amorphous TeO2 network, reaction Te-O + H2O → Te-OH + H-O of one molecule with one Te-O bond, at one 2.13 Å bond picked for a low transition state, with the attacked Te bonded to 4 O, and the leaving O to 2 Te at an angle of 112° to the bond by r2SCAN+rVV10 (remark: a learned potential made the glass; a higher saddle may lie on the way) => zero-point energy (ZPE) contribution to the transition state energy, referenced to the isolated molecule and the empty glass 0.00 eV
a-Si:H (10% H, H12Si108 cell), reaction Si-H + HCl → Si-Cl + H2 of one molecule with one Si-H bond, at one 1.49 Å bond picked for a low transition state, with the attacked Si bonded to H at 1.49, Si at 2.34, Si at 2.36 and Si at 2.37 Å, and the leaving H to 1 Si by r2SCAN+rVV10 (remark: a learned potential made the glass; other bonds change too; some cells of the glass have a lower form; the highest of 3 saddles; a higher saddle may lie on the way) => zero-point energy (ZPE) contribution to the transition state energy, referenced to the isolated molecule and the empty glass -0.01 eV
β-Si3N4(0001) (NH2: 6.0/nm², NH: 6.0/nm²), reaction N-Al(NH2)(OiPr)* + NH3 → N-Al(NH2)2* + iPrOH (co-reactant's ligand exchange; following N-H* + AlMe2(OiPr) → N-AlMe(OiPr)* + CH4 and then N-AlMe(OiPr)* + NH3 → N-Al(NH2)(OiPr)* + CH4; the grafted Al is bonded to one N and two NH2 of the surface), 1.50 nm² cell by r2SCAN+rVV10 => zero-point energy correction to the transition-state energy relative to the separated reactants 0.08 eV, zero-point contribution to the reaction energy, with reactants and products each at infinite separation 0.03 eV
amorphous SrTiO3, reaction Sr-O + H2 → Sr-H + H-O of one molecule with one Sr-O bond, at one 2.54 Å bond picked for a low transition state, with the attacked Sr bonded to 7 O, and the leaving O to 1 Ti and 3 Sr at angles of 100°, 104° and 146° to the bond by r2SCAN+rVV10 (remark: a learned potential made the glass; other bonds change too; reducing the cations instead may be far more favourable; the attacked bond doesn't fully break) => zero-point energy (ZPE) contribution to the transition state energy, referenced to the isolated molecule and the empty glass 0.08 eV, zero-point energy correction to the reaction energy (relative to the free gas and the empty glass) 0.16 eV
bare Ru(10-10), etch step HF(g) → F (on 1 Ru) + H (on 3 Ru) (HF breaking its H-F bond), 0.92 nm² cell by r2SCAN+rVV10 (remark: its electronic state is in doubt; r2SCAN+rVV10's magnetism here may be an artefact) => zero-point energy correction to the transition-state energy, relative to the separated reactants -0.13 eV, zero-point energy contribution to the adsorption energy prior to reaction 0.04 eV, zero-point correction to ΔEr, infinitely separated reactants to product -0.06 eV
adsorbate-free Si(111) 2×2 reconstruction with adatoms and rest atoms, etch step COF2(g) → COF (on 1 Si) + F (on 1 Si) (COF2 breaking its C-F bond), 1.54 nm² cell by r2SCAN+rVV10 (remark: other bonds change too; the saddle covers only a later part of the step) => zero-point energy correction to the transition-state energy, relative to the separated reactants -0.04 eV
otherwise H-covered AlN(0001), reaction H2(g) + C2H5* → H* + C2H6(g) (exchange with a surface group; the molecule's H atom bonds to the surface group's C atom, and the rest of the molecule stays on the surface) at a surface Al atom, H on three top atoms in four, a neighbouring Al bears H, 1.00 nm² cell by r2SCAN+rVV10 => zero-point energy correction to the transition-state energy relative to the separated reactants 0.14 eV
amorphous ZnSnO3 network, reaction Sn-O + H2 → Sn-H + H-O of one molecule with one Sn-O bond, at one 1.96 Å bond picked for a low transition state, with the attacked Sn bonded to 5 O, and the leaving O to 2 Zn and 1 Sn at angles of 104° and 124° to the bond by r2SCAN+rVV10 (remark: a learned potential made the glass; reducing the cations instead may be far more favourable; the attacked bond doesn't fully break; the energy may include a settling of the glass; a higher saddle may lie on the way) => zero-point energy (ZPE) contribution to the transition state energy, referenced to the isolated molecule and the empty glass 0.07 eV
borophosphosilicate glass with three B and two P to 14 Si (modelled as Si28B6P4O75), reaction P-O + H2S → P-SH + H-O of one molecule with one P-O bond, at one 1.56 Å bond picked as typical, with the attacked P bonded to 4 O, and the leaving O to 1 P and 1 Si at an angle of 134° to the bond by r2SCAN+rVV10 (remark: the glass is a bond-switching model; other bonds change too; the highest of 2 saddles; rough, as the saddle's unstable mode wasn't resolved; a higher saddle may lie on the way) => zero-point energy (ZPE) contribution to the transition state energy, referenced to the isolated molecule and the empty glass 0.13 eV
hydroxylated rutile SnO2(110) with 4.7 on-top OH and 4.7 bridging OH per square nanometre, reaction O-H* + SnCl2 → O-SnCl* + HCl (first ligand exchange), 1.29 nm² cell by r2SCAN+rVV10 (remark: sensitive to the slab's thickness) => zero-point energy correction to the transition-state energy relative to the separated reactants -0.09 eV, ΔE_ZPE of the overall reaction, from separated reactants to separated products -0.12 eV
amorphous TiSi2O6 network, reaction Si-O + H2O → Si-OH + H-O of one molecule with one Si-O bond, at one 1.61 Å bond picked as typical, with the attacked Si bonded to 4 O, and the leaving O to 2 Si at an angle of 134° to the bond by r2SCAN+rVV10 (remark: a learned potential made the glass; other bonds change too; rough, as the saddle's unstable mode wasn't resolved; the attacked bond doesn't fully break; counted from a lower form of the glass) => zero-point energy (ZPE) contribution to the transition state energy, referenced to the isolated molecule and the empty glass 0.09 eV
amorphous HfSiO4 network, reaction Hf-O + H2S → Hf-SH + H-O of one molecule with one Hf-O bond, at one 1.97 Å bond picked for a low product, with the attacked Hf bonded to 6 O, and the leaving O to 2 Hf at an angle of 107° to the bond by r2SCAN+rVV10 (remark: a learned potential made the glass; other bonds change too; the attacked bond doesn't fully break) => zero-point energy (ZPE) contribution to the transition state energy, referenced to the isolated molecule and the empty glass 0.02 eV, zero-point energy correction to the reaction energy (relative to the free gas and the empty glass) 0.15 eV
amorphous As2Se3 network, reaction As-As + HF → As-F + H-As of one molecule with one As-As bond, at one 2.57 Å bond picked for a low product, with the attacked As bonded to 2 Se and 1 As, and the leaving As to 2 Se and 1 As at angles of 97° and 98° to the bond by r2SCAN+rVV10 (remark: a learned potential made the glass; other bonds change too; a higher saddle may lie on the way) => zero-point energy (ZPE) contribution to the transition state energy, referenced to the isolated molecule and the empty glass -0.06 eV
amorphous SiO2 (OH/Si = 1/6, modeled as Si36O75H6), reaction Si-OH + H2S → Si-SH + H2O of one molecule with one Si-OH bond, at one 1.61 Å bond picked as typical, with the attacked Si bonded to 4 O, and the leaving O to 1 H and 1 Si at an angle of 117° to the bond by r2SCAN+rVV10 (remark: the glass is a bond-switching model; the highest of 2 saddles; a higher saddle may lie on the way) => zero-point energy (ZPE) contribution to the transition state energy, referenced to the isolated molecule and the empty glass 0.15 eV